Simulation summary

r²SCAN ΔSCF gives a pair made of a N vacancy and a Be-on-B substitution in hexagonal BN (at the measured lattice, charge -2, atom: B with 2 N at 1.51 to 1.58 Å, 1 B at 1.92 Å and 1 Be at 2.10 Å, 1.2 Å from the defect) (remark: such values missed their lab check, which had only other elements) a core-level B 1s binding-energy shift (relative to the perfect crystal) of -3.50 eV, an initial-state part of the B 1s shift (relative to the perfect crystal) of -2.00 eV and a final-state (screening) part of the B 1s shift (relative to the perfect crystal) of -1.50 eV.
PBEsol ΔSCF on r²SCAN geometries predicts that a pair made of a S-on-C substitution and a B-on-Si substitution in 4H-SiC (space group P6_3mc) (4H polytype, charge +1, on the Si site with 4 C at 1.88 to 1.89 Å and the C site with 4 Si at 1.88 to 1.90 Å, atom: B with 3 C at 1.69 Å and 1 S at 2.07 Å, part of the defect) (remark: such values missed their lab check, which had only other elements) has a core-level B 1s binding-energy shift (relative to B on Si's site at charge -1) of 1.35 eV.
HSE06 ΔSCF on r²SCAN geometries predicts that a pair made of a Li-on-Al substitution and a B-on-Al substitution in wurtzite AlN (space group P6_3mc) (charge -2, atom: B with 4 N at 1.54 to 1.74 Å, part of the defect) (remark: such values missed their lab check, which had only other elements) has a core-level B 1s binding-energy shift (relative to B on Al's site at charge 0) of -1.22 eV.
RPBE ΔSCF on r²SCAN+rVV10 geometries gives a B atom (bonded to 3 F, and to 3 W of the surface) of intact adsorbed BF3 on adsorbate-free W (110) facet (at a coverage of 0.88/nm²) (remark: not checked against measurements) a core-level B 1s binding-energy shift (relative to B bonded to 3 F in gaseous BF3, after adding the adsorbate-free surface's work function) of -5.08 eV.
HSE06 ΔSCF on r²SCAN+rVV10 geometries predicts that a B atom (bonded to 4 H and B; 1.8 Å above the adsorbate-free surface's top heavy atom) of intact adsorbed B2H6 on pristine (001) facet of m-HfO2 (at a coverage of 0.95/nm²) (remark: not checked against measurements; the surface is metastable, as it has a lower form; at best metastable, as a reacted form is lower; a bond of the surface opens) has a core-level B 1s binding-energy shift (relative to B bonded to 4 H and B in gaseous B2H6) of -0.35 eV.
r²SCAN ΔSCF on r²SCAN+rVV10 geometries predicts that a B atom (in B2H5; bonded to 3 H and B, and to 3 Co of the surface) of the adsorbed product of the step B2H6 → H* + B2H5* (B2H6 dissociates at its B-H bond) on adsorbate-free Co (0001) facet (at a coverage of 1.19/nm²) (remark: not checked against measurements; the product may have lower forms) has a core-level B 1s binding-energy shift (relative to B bonded to 4 H and B in gaseous B2H6, after adding the adsorbate-free surface's work function) of -2.30 eV, an initial-state part of the B 1s shift (relative to B bonded to 4 H and B in gaseous B2H6, after adding the adsorbate-free surface's work function) of 1.60 eV and a final-state (screening) part of the B 1s shift (relative to B bonded to 4 H and B in gaseous B2H6, after adding the adsorbate-free surface's work function) of -3.90 eV.
r²SCAN ΔSCF on r²SCAN+rVV10 geometries predicts that a B atom (in BCl; bonded to Cl, and to 2 O of the surface) of the adsorbed product of the step O-H* + O-BCl2* → (O)2BCl* + HCl (earlier: BCl3 binds at O-H and loses Cl as HCl) on a-InGaZnO4 (6.9 OH/nm²) (at a coverage of 0.86/nm²) (remark: not checked against measurements; one small patch, and a learned potential made the glass; the surface is metastable, as it has a lower form; the product may have lower forms) has a core-level B 1s binding-energy shift (relative to B bonded to 3 Cl in gaseous BCl3) of -3.26 eV, an initial-state part of the B 1s shift (relative to B bonded to 3 Cl in gaseous BCl3) of -2.44 eV and a final-state (screening) part of the B 1s shift (relative to B bonded to 3 Cl in gaseous BCl3) of -0.82 eV.
PBEsol ΔSCF on r²SCAN+rVV10 geometries predicts that a B atom (bonded to 3 Cl, and to O of the surface) of intact adsorbed BCl3 on hydroxylated MgO(111) surface with 13.1 bridging OH groups per nm² (at a coverage of 1.09/nm²) (remark: not checked against measurements; a bond of the surface opens) has a core-level B 1s binding-energy shift (relative to B bonded to 3 Cl in gaseous BCl3) of -4.55 eV.
r²SCAN ΔSCF on r²SCAN+rVV10 geometries gives a B atom (in B2H5; bonded to 4 H and B) of reacted B2H6 (split into B2H5 (on O) and H (on Ga)) on bare (010) face of beta-Ga2O3 (at a coverage of 0.73/nm²) (remark: not checked against measurements; the surface is metastable, as it has a lower form; other products may be lower) a core-level B 1s binding-energy shift (relative to B bonded to 4 H and B in gaseous B2H6) of -1.36 eV, an initial-state part of the B 1s shift (relative to B bonded to 4 H and B in gaseous B2H6) of 0.10 eV and a final-state (screening) part of the B 1s shift (relative to B bonded to 4 H and B in gaseous B2H6) of -1.46 eV.